Formula & System & Method & Remark & Result \\
\hline
formation of Mo(acac)* and O* from MoO(acac)* on the Mo(321) facet & acac: acetylacetonate & r2SCAN+rVV10//rev-vdW-DF2 & the same calculation in rev-vdW-DF2 missed its lab check; the barrier may be far too high, as the path may not begin at the reactant's lowest pose & E$_a$ from the adsorbed reactant 1.24 eV \\
reaction CpH* → (Cp)* + H* on Si-terminated IrSi(011) (axes b < a < c) & - & RPBE//rev-vdW-DF2 & - & E$_a$ from the adsorbed reactant 1.07 eV; saddle-point energy with respect to the gaseous reactant 0.39 eV \\
reaction HBr* → Br* + H* on Si/Ti-terminated C54-TiSi2(131) (axes a < b < c) & - & RPBE//rev-vdW-DF2 & the saddle is mainly another motion than the bond's breaking; the reactant is unbound in this method, so this means little & E$_a$ from the adsorbed reactant 0.01 eV \\
the reaction cyclo[C(CHC)CCHCHCH]* → cyclo[C(CHC)CCCHCH]* + H* on Al-terminated RuAl(100) & - & RPBE//rev-vdW-DF2 & - & E$_a$ from the adsorbed reactant 1.63 eV \\
the reaction Cu(hfac)(vtms)* → Cu(hfac)* + vtms* on Al-terminated θ-CuAl2(001) precovered with 15.9 Al per nm² & 1.83 nm² cell, hfac: hexafluoroacetylacetonate, vtms: vinyltrimethylsilane, SiC5H12 & optB88-vdW//rev-vdW-DF2 & the same calculation in rev-vdW-DF2 missed its lab check on clean surfaces' barriers; the surface itself rearranges; a bond is so stretched that an adsorbate may be little more than its pieces; an adsorbed state may be short-lived; it may split as it lands; only an estimate, as no saddle converged; further bonds break past the saddle & E$_a$ from the adsorbed reactant 0.34 eV \\
elementary step *HF → *F + *H on Rh(111) & - & optB88-vdW//rev-vdW-DF2 & the same calculation in rev-vdW-DF2 missed its lab check & E$_a$ from the adsorbed reactant 0.59 eV; saddle-point energy with respect to the gaseous reactant 0.38 eV \\
conversion of HCl* to Cl* + H* on a δ-Ni$_2$Si(100) slab terminated by its Ni layer (bulk axes b < a < c) & - & RPBE//rev-vdW-DF2 & the saddle is mainly another motion than the bond's breaking & E$_a$ from the adsorbed reactant 0.05 eV; saddle-point energy with respect to the gaseous reactant -0.06 eV \\
CHCHC* → CHC* + CH* on Ru/Si-terminated RuSi(110) with the CsCl structure & - & RPBE//rev-vdW-DF2 & - & E$_a$ from the adsorbed reactant 1.64 eV \\
*AlHCl → *AlH + *Cl on the Al/Co-terminated CoAl(110) facet & - & RPBE//rev-vdW-DF2 & - & E$_a$ from the adsorbed reactant 1.20 eV \\
decomposition COOH* → CO$_2$* + H* over MnP-structured RhSi (011), Si termination, axes b < a < c & - & RPBE//rev-vdW-DF2 & - & E$_a$ from the adsorbed reactant 0.81 eV \\
the reaction O2* → 2 O* on Ir(111) precovered with 1.2 (MeCp) per nm² & 1.61 nm² cell & r2SCAN+rVV10//rev-vdW-DF2 & the same calculation in rev-vdW-DF2 missed its lab check on clean surfaces' barriers & E$_a$ from the adsorbed reactant 0.17 eV; reverse E$_a$ relative to isolated adsorbed products 2.63 eV \\
SiI$_3$OH* → SiI$_2$OH* + I* on the Mo/Si-terminated (110) surface of tetragonal MoSi$_2$ & - & optB88-vdW//rev-vdW-DF2 & the same calculation in rev-vdW-DF2 missed its lab check; the barrier may be too low, as DFT didn't follow the whole path & E$_a$ from the adsorbed reactant 0.13 eV; saddle-point energy with respect to the gaseous reactant -2.90 eV \\
reaction Ni(CH3N(CH3)CH2C(CH3)O)(dmap)* → Ni(dmap)* + CH3N(CH3)CH2C(CH3)O* on Si-terminated NiSi2(111) & dmap: 1-dimethylamino-2-propoxide & rev-vdW-DF2 & this method missed its lab check & E$_a$ from the adsorbed reactant 0.37 eV \\
the reaction Hf(NH)Br2* → HfBr2* + NH* on Hf/N-terminated HfN(100) & - & rev-vdW-DF2 & this method missed its lab check; the program warned about an electronic state & E$_a$ from the adsorbed reactant 2.12 eV \\
SiClF* → SiCl* + F* on the Ni/Si-terminated NiSi(010) surface (lattice parameters b < a < c) & - & rev-vdW-DF2 & this method missed its lab check & E$_a$ from the adsorbed reactant 0.38 eV \\
reaction Ru(CH3)(Cp)* → Ru(CH3)* + (Cp)* on Ru(0001) & - & RPBE//rev-vdW-DF2 & DFT didn't follow the whole path & E$_a$ from the adsorbed reactant 0.37 eV \\
H-transfer step from adsorbed SiHBr to the W(110) surface, SiHBr* → SiBr* + H* & - & optB88-vdW//rev-vdW-DF2 & the same calculation in rev-vdW-DF2 missed its lab check & E$_a$ from the adsorbed reactant 0.03 eV \\
Al(CH$_3$)$_2$* → Al(CH$_3$)* + CH$_3$* on Cu(111) & - & optB88-vdW//rev-vdW-DF2 & the same calculation in rev-vdW-DF2 missed its lab check & E$_a$ from the adsorbed reactant 0.59 eV \\
Ta(HBr)(NH)* → Ta(NH)* + HBr* on the N-terminated ε-TaN(10-11) surface & - & rev-vdW-DF2 & this method missed its lab check & E$_a$ from the adsorbed reactant 0.15 eV \\
the reaction CH2NH* → CH2N* + H* on Pt(111) & - & RPBE//rev-vdW-DF2 & - & E$_a$ from the adsorbed reactant 1.32 eV; saddle-point energy with respect to the gaseous reactant 0.71 eV \\
*CH$_3$CHC → *CH$_2$CHC + *H on the N/Ti-terminated TiN(100) facet & - & RPBE//rev-vdW-DF2 & - & E$_a$ from the adsorbed reactant 1.49 eV \\
elementary step CH$_2$CCH* → CH$_2$C* + CH* on Al$_3$Sc(111) with mixed Al/Sc termination & - & r2SCAN+rVV10//rev-vdW-DF2 & the same calculation in rev-vdW-DF2 missed its lab check & E$_a$ from the adsorbed reactant 1.00 eV \\
H abstraction from adsorbed AlH$_2$(CH$_3$CH(CH$_3$)O), giving AlH(CH$_3$CH(CH$_3$)O)* + H*, on Al-terminated Al$_3$Ti(110) & - & rev-vdW-DF2 & this method missed its lab check & E$_a$ from the adsorbed reactant 0.38 eV; saddle-point energy with respect to the gaseous reactant -2.00 eV \\
dissociation of adsorbed cyclo[C(CH$_3$)(SiCl$_3$)CHCHCHCH] into adsorbed MeCp and SiCl$_3$ on the Si-terminated (011) surface of PtSi (lattice parameters b < a < c) & - & r2SCAN+rVV10//rev-vdW-DF2 & the same calculation in rev-vdW-DF2 missed its lab check; further bonds break past the saddle & E$_a$ from the adsorbed reactant 2.31 eV; saddle-point energy with respect to the gaseous reactant 0.10 eV \\